DFT results

crystal & system & theory & remark & quadrupole coupling C_Q of ⁶⁷Zn [MHz] & field-gradient asymmetry η \\
\hline
amorphous InGaZnO4 with a low mass density of 4.75 g cm⁻³ & Zn atom (bonded to 4 O; 2.85 Å from the defect) at interstitial H (charge -1; as H on metal; nearest metals In at 1.7 Å, Zn at 2.8 Å, Ga at 3.6 Å and Ga at 3.8 Å) & r²SCAN & such values missed their lab check; a learned potential made the glass; usually not the lowest form at this charge; the sign means little, as η is near 1 & 11.3 & 0.92 \\